r²SCAN run on ZrNi₂Al₅ (space group No. 139), (100)-oriented surface, thickness t = 10.0 Å finished: DOS within ~0.2 eV of EF = 0.408 states/eV per atom
rev-vdW-DF2 run on Ca4ZrPd5 (space group P4/mmm) (remark: doubtful) finished: DOS within ~0.2 eV of EF = 0.408 states/eV per atom
GGA-PBEsol run on YbZnSn (space group P63mc), (10-10) surface, 15.9 Å film (remark: doubtful) finished: DOS within ~0.2 eV of EF = 2.920 states/eV per atom
DFT-LDA run on MgSc₄C₂S (space group No. 187), (11-20)-oriented surface, thickness t = 6.7 Å finished: DOS within ~0.2 eV of EF = 0.469 states/eV per atom
HSE run on CuAl₅ (space group No. 47) finished: DOS within ~0.2 eV of EF = 0.290 states/eV per atom
DFT-LDA run on RhSb₃S₈ (space group No. 166), 2D form, 1-layer finished: DOS within ~0.2 eV of EF = 0.536 states/eV per atom
SCAN+rVV10 run on Ta₄Cr, (100) thin film, approx. thickness: 7 Å, orientation: {210} (parent cubic basis), substitution: Nb for outermost Ta finished: DOS within ~0.2 eV of EF = 1.151 states/eV per atom
r²SCAN run on Mg₄IrCu₂ (space group No. 166), (0001)-oriented surface, thickness t = 7.0 Å finished: DOS within ~0.2 eV of EF = 0.602 states/eV per atom
HSE12s run on Co3Ni (space group Pmmn), (100) surface, 4.0 Å film (remark: doubtful: the cells may be in different spin or electronic states, so their differences needn't come from the stated change) finished: DOS within ~0.2 eV of EF = 0.274 states/eV per atom, spin polarisation near the Fermi level = 2.42 %, largest local magnetic moment (spin contribution) = 2.296 μB
WC run on FePt3Cu2 (space group Cmmm), (010) surface, 11.7 Å film finished: DOS within ~0.2 eV of EF = 0.648 states/eV per atom, spin polarisation near the Fermi level = -35.31 %, largest local magnetic moment (spin contribution) = 3.147 μB
HSE run on Ni4ZnAl3 (space group P4/mmm), (110) surface, 10.1 Å film finished: DOS within ~0.2 eV of EF = 0.409 states/eV per atom
GGA-PBEsol run on UCuAs₂ (space group No. 129) finished: DOS within ~0.2 eV of EF = 1.647 states/eV per atom, spin polarisation near the Fermi level = 81.00 %, largest local magnetic moment (spin contribution) = 1.835 μB
r²SCAN run on Ti4N3 (space group I4/mmm), (100) surface, 6.3 Å film finished: DOS within ~0.2 eV of EF = 0.571 states/eV per atom
GGA-PBEsol run on YNiCu (space group Pmma), (100) surface, 10.0 Å film (remark: doubtful) finished: DOS within ~0.2 eV of EF = 0.703 states/eV per atom
GGA-PBEsol run on Zr₃Fe₂Cu, (110) thin film, approx. thickness 9 Å, Ag instead of the outermost Cu finished: DOS within ~0.2 eV of EF = 0.855 states/eV per atom
HSE12s+SOC run on Ca3PdCu (space group P21/m), (010) surface, 8.3 Å film finished: DOS within ~0.2 eV of EF = 0.504 states/eV per atom
r2SCAN+D3(BJ)-ATM run on Zr₂PdGe₂ (space group No. 127), (100)-oriented surface, thickness t = 6.6 Å (remark: doubtful: the average over energy may be far from the value at the Fermi level itself, and can even change the other way) finished: DOS within ~0.2 eV of EF = 0.516 states/eV per atom
r²SCAN run on LiRuO₃ (space group No. 167), (11-20)-oriented surface, thickness t = 5.1 Å finished: DOS within ~0.2 eV of EF = 0.582 states/eV per atom
GGA-PBEsol run on Sr₂NiCuP₂ (space group No. 187), (11-20)-oriented surface, thickness t = 4.0 Å finished: DOS within ~0.2 eV of EF = 0.729 states/eV per atom
GGA-PBEsol run on Sc2Au2Zn3 (space group C2/m), (100) surface, 13.2 Å film finished: DOS within ~0.2 eV of EF = 0.640 states/eV per atom
r2SCAN+SOC run on Ti₄C₂PSe (space group No. 187), (11-20)-oriented surface, thickness t = 8.0 Å finished: DOS within ~0.2 eV of EF = 0.453 states/eV per atom
r²SCAN run on TiTaWRu (space group No. 99), (110)-oriented surface, thickness t = 8.9 Å finished: DOS within ~0.2 eV of EF = 0.794 states/eV per atom
r2SCAN+rVV10 run on Mn₃Si₄ (space group No. 139), (001)-oriented surface, thickness t = 9.2 Å finished: DOS within ~0.2 eV of EF = 0.596 states/eV per atom, spin polarisation near the Fermi level = -55.70 %, largest local magnetic moment (spin contribution) = 0.640 μB
WC run on ScZr₈, (10-10) thin film, film thickness ca. 7 Å, Miller–Bravais indices {11-20} in the underlying hexagonal lattice finished: DOS within ~0.2 eV of EF = 1.677 states/eV per atom